First-principles data

## polar Pca2₁ phase of HfO$_{2}$ with 3.12 cat.% Ba and compensating vacancies on 1.56% of O sites, (111) epitaxial film, 0% biaxial strain, alloy modeled by one Hf$_{31}$BaO$_{63}$ SQS
r²SCAN+rVV10 results
volume/cation: 33.40 Å^3
avg. polar displacement of anions vs. ideal fluorite lattice sites: 0.290 Å
(σ$_{xx}$ + σ$_{yy}$)/2 with z along the plane normal, tensile positive: -0.2 GPa

## wurtzite ZnO with Mg on 16.7% of the cation sites, (0001) film at +2% biaxial strain, one quasi-random Zn40Mg8O48 cell
r²SCAN+rVV10 results
volume/cation: 23.81 Å^3
c-to-a ratio: 1.535
mean wurtzite internal parameter u: 0.3929
(σ$_{xx}$ + σ$_{yy}$)/2 with z along the plane normal, tensile positive: 4.0 GPa

## antipolar orthorhombic (Pbca) HfO2 with Ce on 6.25% of the cation sites, with the dopants filling adjacent cation planes in turn, normal to the polar phase's c axis, Hf$_{30}$Ce$_{2}$O$_{64}$ periodic cell, no epitaxial constraint, relaxed lattice
r²SCAN+rVV10 results
volume/cation: 33.38 Å^3

## polar orthorhombic ZrO$_{2}$ (space group Pca2_1) with 6.25% of the cations replaced by Y and 6.25% by Ta, (001) film with ε$_{xx}$ = ε$_{yy}$ = 0% in the film plane, one Zr$_{28}$Y$_{2}$Ta$_{2}$O$_{64}$ SQS supercell, homogeneous reversal via space group Pbcm, O atoms traversing the cation planes
r²SCAN+rVV10 results
V$_{TS}$ per cation: 33.25 Å^3
calculated VBM–CBM gap (at the transition state): 4.22 eV

## wurtzite AlN with Sr on 12.5% of the cation sites and Sn on 12.5% of the cation sites, stress-free, one quasi-random Al36Sr6Sn6N48 cell
r²SCAN+rVV10 results
volume/cation: 23.95 Å^3
c-to-a ratio: 1.599
mean wurtzite internal parameter u: 0.3823

## AlN, layered hexagonal, buckling suppressed by constraint, B dopant on 16.7% of cation sites, -3% biaxial strain relative to the wurtzite phase's (0001) plane, one Al$_{40}$B$_{8}$N$_{48}$ SQS cell
r²SCAN+rVV10 results
volume/cation: 19.52 Å^3
c-to-a ratio: 1.797
(σ$_{xx}$ + σ$_{yy}$)/2 with z along the plane normal, tensile positive: -27.2 GPa

## Ga-substituted wurtzite Al$_{0.75}$Sc$_{0.25}$N (16.7% cation-site substitution), biaxially strained (+1%) (0001) film, single Al$_{28}$Sc$_{12}$Ga$_{8}$N$_{48}$ SQS, coherent polarization reversal through the layered hexagonal phase
r²SCAN+rVV10 results
V$_{TS}$ per cation: 20.74 Å^3
c/a (TS): 1.383
calculated VBM–CBM gap (at the transition state): 2.20 eV

## Lu-substituted wurtzite GaN (16.7% cation-site substitution), biaxially strained (0%) (0001) film, single Ga$_{40}$Lu$_{8}$N$_{48}$ SQS, coherent polarization reversal through the layered hexagonal phase
r²SCAN+rVV10 results
V$_{TS}$ per cation: 23.29 Å^3
c/a (TS): 1.545
calculated VBM–CBM gap (at the transition state): 2.08 eV